Simulation summary

Task: estimate the r2SCAN result for GeRuO4 in Cmmm.
Answer: largest atomic magnetic moment 1.07 μB and volume magnetization μ_0M 0.00 T

Q: What does the study of doping limits (r2SCAN, against HSE06's band edges) give for aluminum telluride in Cc, No. 9?
A: The p-type doping limit relative to the valence band maximum is -0.17 eV, the n-type doping limit below the conduction band minimum is 0.49 eV and the min(n-type doping limit below CBM, p-type doping limit above VBM) is -0.17 eV.

Task: estimate the r2SCAN result for the (001) surface plane of MgNi26Pd2In8Ga3N8 in Pm, No. 6 (non-spin-polarized).
Answer: specific surface energy 0.94 J/m2

Task: estimate the r2SCAN result for Li2Ti4O9 in P-3c1, No. 165 (face: (0 0 1)).
Answer: mean specific surface energy of the Wulff polyhedron 0.62 J/m2, Wulff area fraction of the main facet family 60 %, equilibrium morphology flatness 3.42, elongation ratio of the Wulff shape 1, sphericity of the Wulff shape 0.73 and formation energy at a particle size of 5 nm -3.048 eV atom⁻¹

Q: What does HSE06 give for NiHfO3 in R3c, No. 161?
A: The cell volume per atom is 11.2 Å³ per atom.

Task: estimate the r2SCAN result for Rh2InSn3 in Fmm2.
Answer: elastic shear modulus 55 GPa and Young's modulus 143 GPa

Task: estimate the r2SCAN+rVV10 result for the (102) surface of Cd4Te3S in I-42m.
Answer: specific surface energy 0.40 J/m2

Q: What does r2SCAN give for the (210) surface plane of SrAcAlTiO6 in P4_2/mmc, No. 131?
A: The specific surface energy is 1.56 J/m2.

Q: What does r2SCAN give for the (20-25) surface plane of Zr2W3Re in R-3m, No. 166?
A: The specific surface energy is 3.24 J/m2.

Q: What does r2SCAN+rVV10 give for BiSnSe3 in P2_1/m, No. 11?
A: The elastic shear modulus is 12 GPa and the Young's modulus is 33 GPa.

Task: estimate the r2SCAN result for Gd8OsTa7O32 in C2.
Answer: bulk modulus K 156 GPa

Task: estimate the PBEsol result for L12 NbZn3 in Pm-3m.
Answer: crystallographic density D_x 8.23 g/cm3 and Fermi-level density of states 0.33 per eV per atom

Q: What does r2SCAN give for IrPt7Si4 in P-43m, No. 215?
A: The crystallographic density D_x is 15.16 g/cm3, the E_hull (compound itself excluded from the hull) is -22 meV per atom, the cohesive energy per atom is 6.25 eV atom⁻¹ and the Fermi-level density of states is 0.23 per eV per atom.

Q: What does r2SCAN give for the (13-2) surface of Sr2Ca3LaCu2Zn4Si6 in C2/m?
A: The specific surface energy is 1.03 J/m2.

Q: What does r2SCAN give for LiSrLa3ZnSb2O12 in P1, No. 1?
A: The bulk modulus K is 123 GPa.

Task: estimate the r2SCAN result for Sr4Ti3GeO12 in R-3m.
Answer: ε_static (point-charge screening) 113.1

Q: What does r2SCAN give for interstitial H in Lu3Y4Pd4 in P4/mbm?
A: The single-atom hydrogen binding energy in the host is 1.04 eV, the relaxation volume of one H interstitial is 1.3 Å3 and the change in total cell magnetisation on addition of one hydrogen atom is -1.49 μB.

Task: estimate the RPBE result for the (211) surface plane of YPd3S4 in Pm-3n, No. 223.
Answer: RPBE adsorption energy of O 0.77 eV, E_ads of CO (RPBE) -0.86 eV and ΔE(*O) − ΔE(*CO) (GGA-RPBE) 1.63 eV

Q: What does PBEsol give for MgRhIn in F-43m?
A: The computed E_g is 0.00 eV.

Q: What does r2SCAN+rVV10 give for Sb20S3F54 in P1, No. 1?
A: The crystallographic density D_x is 4.71 g/cm3, the E_hull (compound itself excluded from the hull) is 20 meV per atom and the cohesive energy per atom is 3.78 eV atom⁻¹.

Task: estimate the r2SCAN+rVV10 result for MgBi2 in C2/m, No. 12.
Answer: cell volume per atom 28.6 Å³ per atom

Q: What does r2SCAN give for the (110) surface of Ni4CuGa3 in Im-3m (slab: large)?
A: The ΔE_H* (r2SCAN) is -0.63 eV, the energy of adsorption of CH3 (r²SCAN meta-GGA) is 0.61 eV and the r2SCAN adsorption energy of H relative to that of CH3 is -1.24 eV.

Q: What does r2SCAN give for Ca2Sn3GeP4 in R-3m?
A: The crystallographic density D_x is 4.34 g/cm3, the E_hull (compound itself excluded from the hull) is 205 meV per atom, the cohesive energy per atom is 3.52 eV atom⁻¹ and the Fermi-level density of states is 0.17 per eV per atom.

Q: What does r2SCAN give for ScGaS3 in C2/c?
A: The net magnetic moment μ is 0.00 μB/atom.